harmonic transition-state theory on optB88-vdW//rev-vdW-DF2 predicts that Si₂H₆* dissociation into SiH₃SiH₂* + H* on the Ru(0001) surface at an acac coverage of 1.9 nm⁻² (1.59 nm² cell, acac: acetylacetonate) (remark: the same calculation in rev-vdW-DF2 missed its lab check on clean surfaces' barriers; an adsorbate has partly split; it may split as it lands) has a log10 of the forward rate coefficient in s⁻¹ at 200 °C of 13.0, a log10 of the forward rate coefficient in s⁻¹ at 300 °C of 13.1 and a log10 of the forward rate coefficient in s⁻¹ at 400 °C of 13.1.
harmonic transition-state theory on rev-vdW-DF2 gives the loss of one H atom from adsorbed CH₂NH₂ to the Mo(321) surface, leaving CHNH₂* and H* (remark: this method missed its lab check on barriers) a log10 of the forward rate coefficient in s⁻¹ at 200 °C of 6.1, a log10 of the forward rate coefficient in s⁻¹ at 300 °C of 7.2, a log10 of the forward rate coefficient in s⁻¹ at 400 °C of 8.0 and a log10 kb (s⁻¹ per site, unit coverages) at 300 °C of 5.1.